orthorhombic TaNbWSi$_{6}$ (tantalum niobium tungsten silicide) [No. 42], point defect Ta$_{\mathrm{Si}}^{0}$ (next to 1 Nb, 5 Si, 1 Ta and 3 W), 27-site supercell, all Δμ = 0 relative to the elemental phases | PET-OMAD-S (machine-learned potential) | E$_{f}$: 1.68 eV
trigonal CsMnVCl$_{6}$ (cesium manganese vanadium chloride) [No. 149], point defect Cs$_{\mathrm{i}}^{0}$, 27-site supercell, all Δμ = 0 relative to the elemental phases | GAM (remark: doubtful: it includes the strain energy of another functional's geometry) | E$_{f}$: -2.25 eV
triclinic Ga$_{6}$Al$_{2}$N$_{5}$As$_{3}$ [No. 1], point defect H$_{\mathrm{i}}^{0}$, 32-site supercell, all Δμ = 0 relative to the elemental phases | PET-OMat-S (machine-learned potential) | E$_{f}$: 0.28 eV
Cs4RbKSb2 [P-6m2], neutral K-on-Rb antisite, 32-atom cell, from the pure elements | MACE-MPA-0 (machine-learned potential) | E$_{f}$: -0.08 eV
tetragonal Y$_{2}$Ru$_{3}$PtSi$_{4}$ (yttrium ruthenium platinum silicide) [No. 115], point defect V$_{\mathrm{Si}}^{0}$ (next to 2 Pt, 2 Ru and 1 Si), 30-site supercell, all Δμ = 0 relative to the elemental phases | PET-MAD-S 1.6 (machine-learned potential) | E$_{f}$: 3.06 eV
tetragonal Au-Ag-Zn compound Au$_{12}$Ag$_{3}$Zn [No. 123], point defect V$_{\mathrm{Au}}^{0}$ (site 1 of 5), 32-site supercell, all Δμ = 0 relative to the elemental phases | BEEF-vdW (remark: doubtful: it includes the strain energy of another functional's geometry) | E$_{f}$: 0.36 eV
cubic MgRuCoSi (magnesium ruthenium cobalt silicide) [No. 216], point defect Si$_{\mathrm{Mg}}^{0}$, 32-site supercell, all Δμ = 0 relative to the elemental phases | r²SCAN | E$_{f}$: -1.97 eV
Sr2TiPd3As4 [P-4m2], neutral Ti-on-Pd antisite (5-fold site), 40-atom cell, from the pure elements | vdW-DF3-opt2 (remark: doubtful: it includes the strain energy of another functional's geometry) | E$_{f}$: 0.76 eV
monoclinic Cd$_{4}$HgS$_{3}$Te$_{2}$ [No. 8], point defect V$_{\mathrm{Cd}}^{0}$ (next to 3 S and 1 Te), 30-site supercell, all Δμ = 0 relative to the elemental phases | MS-PBEl (remark: doubtful: it includes the strain energy of another functional's geometry) | E$_{f}$: 2.93 eV
tetragonal Ag-Zn-Sn compound Ag$_{12}$Zn$_{3}$Sn [No. 123], point defect Zn$_{\mathrm{Ag}}^{0}$ (site 5 of 5), 32-site supercell, all Δμ = 0 relative to the elemental phases | r²SCAN | E$_{f}$: 0.03 eV
Hf2IrAl8 [P4/mmm], neutral O interstitial, 33-atom cell, from the pure elements | LDA (remark: doubtful: it includes the strain energy of another functional's geometry) | E$_{f}$: -3.80 eV
orthorhombic In$_{4}$P$_{3}$As [No. 25], point defect V$_{\mathrm{In}}^{0}$ (next to 4 P), 32-site supercell, all Δμ = 0 relative to the elemental phases | BEEF-vdW (remark: doubtful: it includes the strain energy of another functional's geometry) | E$_{f}$: 3.94 eV
trigonal Nb$_{3}$Mn$_{8}$Si (niobium manganese silicide) [No. 156], point defect V$_{\mathrm{Mn}}^{0}$ (next to 6 Mn), 36-site supercell, all Δμ = 0 relative to the elemental phases | r²SCAN (remark: doubtful) | E$_{f}$: 1.00 eV
W2Ir9Ni [P4/mmm], neutral Ir-on-Ni antisite, 48-atom cell, from the pure elements | r²SCAN | E$_{f}$: 0.20 eV
trigonal Hf$_{3}$TiSSe$_{7}$ [No. 156], point defect Li$_{\mathrm{i}}^{0}$, 36-site supercell, all Δμ = 0 relative to the elemental phases | rVV10 | E$_{f}$: -1.51 eV
rhombohedral RbAlSbH [No. 160], point defect V$_{\mathrm{Rb}}^{0}$, 32-site supercell, all Δμ = 0 relative to the elemental phases | r²SCAN+D3(BJ)-ATM | E$_{f}$: 2.71 eV
hexagonal WMo$_{3}$S$_{4}$Se$_{4}$ [No. 187], point defect Se$_{\mathrm{S}}^{0}$ (site 2 of 2), 36-site supercell, all Δμ = 0 relative to the elemental phases | rev-vdW-DF2 | E$_{f}$: 0.50 eV
rhombohedral Y$_{8}$Ge$_{3}$PS$_{4}$ [No. 166], point defect Ge$_{\mathrm{i}}^{0}$, 32-site supercell, all Δμ = 0 relative to the elemental phases | r²SCAN+SOC | E$_{f}$: 2.40 eV
silver tetrachloroaurate, point defect V$_{\mathrm{Cl}}^{0}$ (2-fold site) in a sheet, 36-site supercell, all Δμ = 0 relative to the elemental phases | r²SCAN | E$_{f}$: 1.60 eV
SrVP2O8 [C2/m], neutral Sr vacancy, 48-atom cell, from the pure elements | r²SCAN | E$_{f}$: 9.23 eV
tetragonal Hf-Ta-Ru compound Hf$_{3}$TaRu$_{4}$ [No. 123], point defect V$_{\mathrm{Ta}}^{0}$, 32-site supercell, all Δμ = 0 relative to the elemental phases | r²SCAN+SOC (remark: doubtful: it includes the strain energy of another functional's geometry) | E$_{f}$: 1.80 eV
ThTl2F6 [P-62m], neutral F vacancy (1-fold site), 27-atom cell, from the pure elements | HSE (remark: doubtful: it includes the strain energy of another functional's geometry) | E$_{f}$: 5.40 eV
orthorhombic Ba$_{2}$ZnS$_{3}$ (barium zinc sulfide) [No. 62], point defect V$_{\mathrm{S}}^{0}$ (site 2 of 3), 48-site supercell, all Δμ = 0 relative to the elemental phases | GGA-PBEsol | E$_{f}$: 3.55 eV
orthorhombic Pb$_{4}$SSe$_{3}$ [No. 25], point defect S$_{\mathrm{i}}^{0}$, 32-site supercell, all Δμ = 0 relative to the elemental phases | r²SCAN (remark: doubtful: it includes the strain energy of another functional's geometry) | E$_{f}$: 1.46 eV